First-principles data

Task: estimate the r²SCAN+U result for Ag2CuMnO4 in No. 10.
Answer: volume 12.0 Å³ per atom

Task: estimate the a photodiode's simulation (drift-diffusion, with HSE06's gap and AMSET on r²SCAN's bands) result for Ba3Lu4O9 in No. 146.
Answer: bandwidth-efficiency product 0.00 GHz and quantum efficiency at 355 nm 0.00 %

Task: estimate the rev-vdW-DF2 result for Pr2Th3 in No. 166 (remark: 4f moments left out).
Answer: net moment 0.00 μB per atom

Task: estimate the r²SCAN+rVV10 result for ordered Ga0.5Al0.5P in No. 115.
Answer: density 3.25 g/cm³, energy above competing phases 4 meV/atom and cohesive energy 4.09 eV/atom